Mg4Nb2O9 (space group P-3c1) by r²SCAN → magnetization M 0.00 μB per atom
MnAlF₅ (space group Cmcm, no. 63) by HSE → magnetization M 0.00 μB per atom
Ba₃W₂O₉ (space group R3̄c, no. 167) by r²SCAN → magnetization M 0.00 μB per atom
γ-Fe₂WO₆ by r2SCAN+U → magnetization M 0.00 μB per atom
Sc5MgIn3 (space group P63/mcm) by r²SCAN (remark: the magnetic order is undecided) → magnetization M 0.00 μB per atom
CuAu-I Ga₀.₅Al₀.₅As by r²SCAN → magnetization M 0.00 μB per atom
Ti₃SiN₄ (space group Pm3̄m, no. 221) by HSE (remark: the magnetic order is undecided) → magnetization M 0.00 μB per atom
CaMg₄Ir (space group Pmma, no. 51) by r²SCAN → magnetization M 0.00 μB per atom
ZnSnAsP (space group I2₁2₁2₁, no. 24) by r²SCAN → magnetization M 0.00 μB per atom
Ba₅V₃O₁₃ (space group P6₃/m, no. 176) by r²SCAN → magnetization M 0.00 μB per atom
Sr2AuTaO6 (space group P21/m) by r²SCAN → magnetization M 0.00 μB per atom
Nb₃Mo (space group Pm3̄m, no. 221) by r²SCAN → magnetization M 0.00 μB per atom
PrPdSn (space group P6̄2m, no. 189) by r²SCAN (remark: 4f moments left out) → magnetization M 0.00 μB per atom
LiAsO3 (space group R3c) by r²SCAN → magnetization M 0.00 μB per atom
α-neptunium by r²SCAN → magnetization M 0.00 μB per atom
Ba₂PtIn₃ (space group Cm, no. 8) by GGA-PBEsol → magnetization M 0.00 μB per atom
orthorhombic SrCuO₂ by r2SCAN+U → magnetization M 0.00 μB per atom
cobalt chromate (space group Cmcm, no. 63) by r²SCAN → magnetization M 0.00 μB per atom
Ag₂ZnSnTe₃Se (space group Cm, no. 8) by GGA-PBEsol → magnetization M 0.00 μB per atom
KCuZrSe₃ (space group Cmcm, no. 63) by r²SCAN → magnetization M 0.00 μB per atom
Zr₃Ni₃Sb₄ (space group I4̄3d, no. 220) by r²SCAN → magnetization M 0.00 μB per atom
TaWCo₆ (space group P6̄m2, no. 187) by r²SCAN (remark: the magnetic order is undecided) → magnetization M 0.00 μB per atom
SrIr3B2 (space group P6/mmm) by r²SCAN → magnetization M 0.00 μB per atom
Y₃GaO₆ (space group Cmc2₁, no. 36) by r²SCAN → magnetization M 0.00 μB per atom